First-principles data

- freestanding anatase (I41/amd) TiO₂ (101) slab with 4 cation layers, 2×1 cell, with 1 × (O replaced by 2 F) on each face per 39 Å² cell: PBEsol on r²SCAN+rVV10 geometries (remark: not checked against measurements; these methods wrongly put other TiO2 phases below rutile) energy relative to the bulk rutile (P42/mnm) phase and free HF and H2O at 0 K -50.0 meV per cation, ΔE_bulk of the parent crystal vs. rutile (P42/mnm) -63.4 meV per cation